Calculated properties

formula  symmetry  system  method  remark  result
rhombohedral ordered Hf0.75Ti0.25C(11-20)  #166  8.0 Å thick  LDA  -  theoretical electronic band gap 0.00 eV
Ba2TiSnO6  Fm-3m  -  rigid-ion Morse (force field)  doubtful  enthalpy of mixing ΔH_mix from the R3m end members BaTiO3 and BaSnO3 -4.993 meV per atom
monoclinic ordered Hf0.5Zr0.5S2  #12  two-dimensional crystal, 1 ML  HSE06@PBE  -  electron affinity (EA) 4.87 eV
La2SbBi  R-3m  (11-20) surface, 6.9 Å film  PBEsol  -  work function φ 3.50 eV
cubic BP(110)  -  9.6 Å thick  LDA  -  electron affinity (EA) 5.31 eV
InAlO3  R3c  (11-20) surface, 10.2 Å film  LDA  -  theoretical Eg^dir 1.918 eV
monoclinic Bi3SbTe6  #6  two-dimensional crystal, 3 ML  PET-MAD-S 1.6+D3(BJ) (machine-learned potential)  -  cleavage energy 0.34 J/m2
trigonal SnGeSi  #156  -  LDA  -  mean density of states in a window of roughly ±0.4 eV centred on EF 0.079 states/eV per atom
tetragonal MgF2  -  H_i^{0}, 24-atom supercell  PBEsol  -  net spin magnetic moment per cell 1 Bohr magnetons; max. atomic spin moment ms 0.583 Bohr magnetons
tetragonal BaZnPF(100)  #129  8.3 Å thick  HSE06@PBE  -  theoretical Eg^dir 1.953 eV
TiVC2  R-3m  (10-10) surface, 5.2 Å film  PBE  -  mean density of states in a window of roughly ±0.2 eV centred on EF 0.595 states/eV per atom
monoclinic NbW2MoSi8  #10  -  LDA  -  lattice parameter a 6.395 Å; length of lattice vector b 3.195 Å; unit-cell edge length c 8.492 Å
Lu2Si2O7  C2/m  (110) surface, 5.3 Å film  PBE  -  surface energy γ 1.07 J/m2
rhombohedral TaSTe  #160  two-dimensional crystal, 2 ML  r2SCAN+D3(BJ)  -  mean density of states in a window of roughly ±0.2 eV centred on EF 0.899 states/eV per atom
trigonal ordered CdS0.5Se0.5(11-20)  #156  8.6 Å thick  PET-OMAD-S+D3(BJ) (machine-learned potential)  -  surface energy γ 0.55 J/m2
PtPdSi2  Pmn21  -  PBEsol  -  V/N 14.7 Å^3/atom
orthorhombic TiSi  #65  Zr_Ti, site fraction 1/16  r2SCAN  doubtful: it includes the strain energy of another functional's geometry  substitutional energy 0.20 eV
CdHgSSe  P3m1  (11-20) surface, 6.4 Å film  r2SCAN  -  electron affinity (EA) 4.18 eV
ZnSnCTe  R3m  -  PBEsol  -  mean density of states in a window of roughly ±0.2 eV centred on EF 0.303 states/eV per atom; average band velocity magnitude at EF 5.128 10⁵ m/s
trigonal GaAl2As3  #156  v_Ga^{0} (site 1 of 2), 36-atom supercell  PBE  doubtful  net spin magnetic moment per cell 0.375 Bohr magnetons; max. atomic spin moment ms 0.099 Bohr magnetons
orthorhombic AlGaSbBi  #24  -  PET-OMat-S+D3(BJ) (machine-learned potential)  -  heat of formation 0.04 eV/atom
rock-salt BaS  -  v_Ba^{0}, 32-atom supercell  MS2  -  net spin magnetic moment per cell 2 Bohr magnetons; max. atomic spin moment ms 0.176 Bohr magnetons
rhombohedral ordered Sn0.5Si0.5C  #160  Pb_Si, site fraction 1/7  r2SCAN  doubtful: it includes the strain energy of another functional's geometry  substitutional energy 2.67 eV
CsCl-type SiCo  Pm-3m  Li substituting for Co, 1 in 16  PBE  doubtful  mean density of states in a window of roughly ±0.4 eV centred on EF 0.622 states/eV per atom; spin polarization near EF -33.01 %; net spin magnetic moment per cell 7.826 Bohr magnetons
rhombohedral PbSnSSe  #160  -  PBEsol  -  lattice parameter a 4.182 Å; unit-cell edge length c 20.48 Å; volumetric mass density 7.016 g/cm3; mean nearest-neighbor separation 2.921 Å; shortest interatomic contact 2.881 Å
monoclinic SnPt2S6  #12  two-dimensional crystal, 1 ML  r2SCAN+D3(BJ)  -  theoretical Eg^dir 2.125 eV
monoclinic Al2GeSiO7  #8  -  HSE06@PBE  -  theoretical largest gap near EF 5.713 eV; theoretical energy gap between occupied and unoccupied states 5.713 eV
rhombohedral Y2AlN3  #146  -  PBEsol  -  V/N 14.8 Å^3/atom
LiOH  P4/nmm  sheet, 2 layers  rev-vdW-DF2  -  electron affinity (EA) 1.53 eV
orthorhombic Ca2CuO3(001)  #71  18.1 Å thick  optB88-vdW  -  work function φ 2.86 eV
C15 NbCr2  Fd-3m  W substituting for Nb, 1 in 8  PBEsol  -  substitutional energy 0.38 eV
MgHfTiO5  C2/m  La substituting for Hf, 1 in 6  PET-OMat-S (machine-learned potential)  -  substitutional energy 3.06 eV